First-principles data

| crystal | case | theory | remark | initial-state Al 2p BE shift vs. pristine bulk (one atom, 2.4 Å from defect center) [eV] | initial-state ΔEB(Al 2p), defective minus perfect crystal, for a single atom 2.7 Å from the defect centre (lower signed value of 2 site types there) [eV] | initial-state ΔEB(Al 2p) w.r.t. perfect crystal (one atom at r = 2.7 Å from defect center, higher-valued of 2 site types at this r) [eV] | initial-state Al 2p BE shift vs. pristine bulk (one atom, 3.1 Å from defect center) [eV] | initial-state Al 2p BE shift vs. pristine bulk (one atom, 3.3 Å from defect center) [eV] | initial-state Al 2p BE shift vs. pristine bulk (one atom, 3.9 Å from defect center) [eV] |
|---|---|---|---|---|---|---|---|---|---|
| wurtzite AlN | complex formed by Y incorporated on the Al sublattice and a native N interstitial, defect charge of +3 | DFT (r2SCAN) | such values missed their lab check, which had only other elements; an unsure alignment | 1.71 | 1.68 | 2.06 | 1.08 | 1.57 | 1.69 |